First-principles data

r2SCAN predicts that an O atom (bonded to 2 In and 2 Zn; 3.32 Å from the defect) at an O vacancy (charge 0; the missing O was bonded to 2 In, 1 Ga and 1 Zn; nearest metals Zn at 1.5 Å, In at 1.9 Å, Ga at 2.1 Å, In at 3.0 Å and Ga at 3.6 Å) in a-InGaZnO4 model prepared by cooling at 3 K/ps (remark: such values missed their lab check; a learned potential made the glass; includes a lasting rearrangement of the glass) has a NQCC C_Q for ¹⁷O of 2.90 MHz and an electric field gradient asymmetry parameter of 0.77.